DFT results

rMS-RPBEl run on CoNiAl3 (#156) (remark: doubtful: it includes the strain energy of another functional's geometry) finished: energy of mixing from Co2Al3 and Ni2Al3 in the P-3m1 structure = -2.894 meV/atom